At the r2SCAN+SOC level, hexagonal Fe$_3$GaSn$_2$ (P6/mmm) shows a MAE density of -0.44 MJ/m³ and a magnetic anisotropy energy (MAE) of -0.095 meV per magnetic atom. At the r2SCAN meta-GGA level, orthorhombic Y$_2$NbCo$_2$ (Immm) (remark: With all its spins parallel, the crystal lies 10 meV per spin above this order in r2SCAN, which is far less than in the model. So its spins don't follow the model, and none of these values can be relied on) shows a mean spins by Hirshfeld partitioning (Co) of 0.82 μB. According to r2SCAN+rVV10, tetragonal BaTiO$_3$(100)/cubic ZnS(110) has a work of separation per unit area of 0.75 J m-2 and an interfacial dipole energy of -0.64 eV. At the r2SCAN+rVV10 level, tetragonal Na$_4$HgI$_4$ (I4/m) shows an electric field gradient V$_{zz}$ at Hg of -3.92 ×10²¹ V/m² and an asymmetry parameter η of the Hg EFG tensor of 0.00. According to r2SCAN meta-GGA, tetragonal YFeC (P4$_2$/mmc) has an energy above the convex hull of 26 meV per atom, a density of states at the Fermi level of 0.42 per eV per atom and a band-structure Sommerfeld coefficient γ$_{band}$ of 2.97 mJ/(mol K²). According to r2SCAN+SOC, orthorhombic LaYCoCu (Amm2) has a MAE density of 0.13 MJ/m³ and a magnetic anisotropy energy (MAE) of 0.076 meV per magnetic atom. At the HSE06+SOC level, monoclinic FePS (P2$_1$/c) shows a Seebeck coefficient along the most conductive principal axis at 600 K without doping of 732 μV K⁻¹, a Seebeck coefficient along the most conductive principal axis at 900 K without doping of 427 μV K⁻¹, an intrinsic thermopower along the second most conductive direction at 600 K of -45 μV K⁻¹, an intrinsic thermopower along the second most conductive direction at 900 K of -115 μV K⁻¹, an intrinsic S at T = 600 K along the principal axis with the smallest σ of 796 μV K⁻¹ and an intrinsic S at T = 900 K along the principal axis with the smallest σ of 497 μV K⁻¹. According to HSE06+SOC, mobile electrons in tetragonal BaMg$_2$Sn$_2$ (P4/nmm) has a peak relaxation-time-normalized power factor at 600 K of 0.075 ×10¹⁰ W/(m K² s) and a peak relaxation-time-normalized power factor at 900 K of 0.076 ×10¹⁰ W/(m K² s). According to r2SCAN meta-GGA, a neutral Ir vacancy (V_Ir) in Al4IrNiCo2 (R-3m) (Ir-rich limit) (remark: ends as Co on Ir's site beside a vacancy of Co) has a formation energy of 2.04 eV. At the r2SCAN+rVV10 with HSE06 band edges level, Ag(111) on Si3N4(10−10) (α-silicon nitride structure) shows an electron barrier height of 4.03 eV. At the r2SCAN meta-GGA level, a neutral vacant aluminum site in tetragonal LuMn$_4$Al$_8$ (I4/mmm) (site 8i at 0.34 0 0, Al-rich) shows a formation energy of 2.26 eV. At the HSE06 hybrid DFT level, a defect pair of a vacant aluminum site and substitutional nitrogen on the oxygen site in rhombohedral LaAlO$_3$ (R$\bar{3}$c) (remark: the host may rearrange around N_O–v_Al(+4)) shows a transition level ε(4+/2+) measured from the VBM of 1.59 eV and a transition level ε(4+/2+) measured down from the CBM of 3.87 eV. According to r2SCAN+rVV10 with HSE06 band edges, Cl on O's site in C16H12K2O6 (P21/c) (site 4e at 0.08 0.66 0.32, in equilibrium with the phases into which the crystal would decompose) has a defect formation energy of the +1 charge state for E$_F$ at the valence band edge of 0.37 eV. According to r2SCAN with HSE06 band edges, Co on Zr's site in La2Zr2O7 (Fd-3m) (in the growth that favours it most) (remark: further charges may be stable) has a defect formation energy of the +3 charge state for E$_F$ at the valence band edge of -1.67 eV, a defect formation energy of the +2 charge state for E$_F$ at the valence band edge of -0.79 eV and a defect formation energy of the +1 charge state for E$_F$ at the valence band edge of 0.18 eV. At the r2SCAN meta-GGA level, monoclinic NaCrPuO$_6$ (P2$_1$/c) shows a local magnetic moment on Cr of 0.06 μ_B and a local magnetic moment on Pu of 2.38 μ_B. At the r2SCAN+U level, monoclinic Zn$_2$VO$_4$ (C2/m) shows a Zn RMS displacement per axis at 298 K of 0.098 angstrom, a V RMS displacement per axis at 298 K of 0.077 angstrom and an O RMS displacement per axis at 298 K of 0.087 angstrom. At the r2SCAN meta-GGA level, tetragonal Y$_5$PtAu$_4$ (P4/mmm) shows an electric field gradient V$_{zz}$ at Pt of -1.46 ×10²¹ V/m² and an asymmetry parameter η of the Pt EFG tensor of 0.00. According to r2SCAN+SOC, tetragonal Ir$_2$FeAl (P4/mmm) has an orbital moment per Fe atom (M ∥ c) of 0.071 μ_B, an orbital moment per Al atom (M ∥ c) of -0.001 μ_B and a μ$_{orb}$ of Fe (spins ∥ a) of 0.078 μ_B. At the r2SCAN+SOC level, Nb3Fe8Ga (R3m) shows a MAE density of 0.012 MJ/m³ and a magnetic anisotropy energy (MAE) of 0.0015 meV per magnetic atom. According to r2SCAN with HSE06 band edges, a vanadium antisite on the hafnium site in cubic HfV$_2$O$_7$ (Pa$\bar{3}$) (in the growth that favours it most) has a defect formation energy of the +1 charge state for E$_F$ at the valence band edge of -2.04 eV, a defect formation energy of the 0 charge state for E$_F$ at the valence band edge of 0.43 eV, a defect formation energy of the -1 charge state for E$_F$ at the valence band edge of 3.49 eV and a defect formation energy of the -2 charge state for E$_F$ at the valence band edge of 7.35 eV. According to r2SCAN+rVV10, R3m BaTiO3(11-20) on Pmc21 InGaN2(100) [wurtzite (11-20)] has an interfacial dipole energy of -1.46 eV. At the r2SCAN+SOC level, tetragonal NiRhIr$_2$ (I$\bar{4}$m2) shows a MAE density of 2.14 MJ/m³, a magnetic anisotropy energy (MAE) of 0.71 meV per magnetic atom, a μ₀H_K of 21 T, a hardness parameter κ of 6.25 and a theoretical maximum energy product of 14 kJ/m³. At the HSE06+SOC level, holes in o-Zr$_3$N$_4$ shows a maximum S²σ/τ at 600 K for abs(S) ≥ 100 μV/K of 12 ×10¹⁰ W/(m K² s). According to r2SCAN+SOC, holes in 21H-SiC has a thermopower at 900 K for a doping level of 1e+18 cm⁻³ of 756 μV K⁻¹, a thermopower at 900 K for a doping level of 1e+19 cm⁻³ of 558 μV K⁻¹, a thermopower at 900 K for a doping level of 1e+20 cm⁻³ of 360 μV K⁻¹ and a thermopower at 900 K for a doping level of 1e+21 cm⁻³ of 171 μV K⁻¹. At the r2SCAN meta-GGA level, the 193Ir Mössbauer spectrum of VRu2Ir (Ama2) shows a QS(Ir) of -0.39 mm/s, an electric field gradient V$_{zz}$ at Ir of -2.27 ×10²¹ V/m² and an asymmetry parameter η of the Ir EFG tensor of 0.80. According to HSE06+SOC, NiN2Se2 (C2/m) has an intrinsic thermopower along the second most conductive direction at room temperature of 51 μV K⁻¹. According to r2SCAN meta-GGA, PdSbO4 (I41md) has an A$_U$ of 4.3. At the HSE06+SOC level, Sb3SeS3 (P-1) shows a Seebeck coefficient along the most conductive principal axis at room temperature without doping of -3 μV K⁻¹. According to r2SCAN shifted to the HSE06 gap, monoclinic Lu$_5$Ru$_2$O$_{12}$ (C2/m) has a theoretical excess of the optical onset over the energy gap of 0.07 eV, a threshold energy for direct absorption of 10 per micrometer of 1.71 eV, an absorption coefficient at 589 nm from direct transitions of 5.0 per μm and a limiting efficiency of a 0.5-micrometre-thick solar cell based on the direct absorption spectrum of 29.2 %. According to r2SCAN+SOC, MgMnPdAu (F-43m) has an orbital moment per Mn atom (M ∥ c) of -0.006 μ_B and a μ$_{orb}$ of Mn (spins ∥ a) of 0.001 μ_B. At the r2SCAN meta-GGA level, orthorhombic Pt$_2$GaSi (Pmmn) shows an asymmetry parameter η of the Si EFG tensor of 0.18. According to r2SCAN+rVV10 shifted to the HSE06 gap, Zr3Br4Cl2 (P3m1) has an absorption coefficient at 589 nm from direct transitions of 22 per μm.